- Bi atom migration along the coincidence-matched Rh(111)/TiN(111) heterointerface with Ti-terminated TiN, 16:13 coincidence cell, rotation angle 13.9°, TiN strained by -0.4% and -0.4%: RPBE (remark: the same calculation in r2SCAN missed its lab check; an idealized interface) ΔE_sub of Bi relative to the most stable Bi state there 0.00 eV, energy difference between the substitutional Bi–vacancy pair on Rh sites and the most stable state of Bi there 0.94 eV